First-principles data

TaMo3CN (space group Imm2); MACE-MPA-0 (machine-learned potential); VRH shear modulus G 73.03 GPa; E_VRH 198.2 GPa; Poisson's ratio νH in the Hill approximation 0.357; polycrystalline longitudinal elastic wave velocity vl 5.505 km/s; transverse acoustic velocity vT in polycrystalline form 2.594 km/s; Debye temperature from elastic wave velocities 373.4 K